First-principles data

Q: What does r2SCAN+rVV10 give for AsO6Sb3 in #166?
A: The volume is 16.8 Å³/atom.

Task: estimate the rev-vdW-DF2 result for GaITe in #14.
Answer: volume 35.2 Å³/atom

Task: estimate the DFT-r2SCAN result for AuBaGaH4 in #186.
Answer: volume 15.5 Å³/atom

Task: estimate the DFT-r2SCAN result for AsCsHgRu in #129.
Answer: volume 28.6 Å³/atom